1. h-BN [P63/mmc], Al on B's site next to N on B's site, at the measured lattice, charge -1, spin 1/2, about C1 symmetry, nucleus: B with 3 N at 1.48 to 1.50 Å, with the most spin: DFT-HSE06 (remark: this charge is never the stable one; a lower, rearranged state exists) quadrupole coupling eQVzz/h of ¹¹B 1.51 MHz, field-gradient asymmetry η 0.21, net spin on the atom (in its Voronoi cell) 0.320 electrons, net s spin on the atom (in its PAW sphere) 0.014 electrons, net p spin on the atom (in its PAW sphere) 0.133 electrons